4H-SiC, lanthanum incorporated on the carbon sublattice (La(C)), site 2b, first coordination shell 4 × Si, average site–Si distance 1.88 Å; r2SCAN; nearest-neighbor La-Si distance (charge state +4): 2.62 Å; lanthanum displacement from the lattice site in the +4 charge state: 0.54 Å; nearest-neighbor La-Si distance (charge state 0): 2.62 Å; lanthanum displacement from the lattice site in the 0 charge state: 0.69 Å; nearest-neighbor La-Si distance (charge state -1): 2.62 Å; lanthanum displacement from the lattice site in the -1 charge state: 0.67 Å